compound	symmetry	system	theory	strain energy Es [meV atom⁻¹]	tension-positive uniaxial stress [GPa]
Co7Cu	C2/m, no. 12	uniaxial strain ∥ [001]: +1%	MACE-MPA-0 (machine-learned potential)	0.550	1.621